We ran r²SCAN on an In atom (bonded to 5 O; to 6 O without the defect; 2.06 Å from the defect) at an O vacancy (charge 0; the missing O was bonded to 2 In and 1 Zn; nearest metals Zn at 1.7 Å, In at 1.7 Å, In at 2.1 Å, In at 3.2 Å and In at 3.4 Å) in amorphous In-Zn oxide (In:Zn = 1:1) (remark: not checked against measurements; a learned potential made the glass; with the core hole its sign may differ) and found that its initial-state In 1s core-level shift (CLS) from the mean In binding energy in the defect-free film is 0.51 eV and its initial-state indium 1s core-electron binding energy minus that of the same atom without the defect is 0.50 eV.